DFT results

Within PET-OMat-S (machine-learned potential), hexagonal Lu$_3$Sc$_5$Se [P$\bar{6}$2m, no. 189] is found to have an elastic stiffness constant C$_{44}$ of 37.61 GPa, a Poisson's ratio (Voigt–Reuss–Hill average) of 0.258, an isotropic aggregate V$_P$ of 3.849 km/s, a S-wave velocity of the polycrystalline material of 2.197 km/s and a Θ$_D$ (elastic) of 249.2 K.